First-principles data

monoclinic Al₂CuO₄ (Cm, monoclinic) | HSE06 | sizes of the largest moments within atomic spheres (Cu) 0.80 μB | sizes of the largest moments within atomic spheres (O) 0.14 μB
Dy2Zn(SO4)2(TeO3)2 (P-1) | r2SCAN | distance to the next valence band 0.37 eV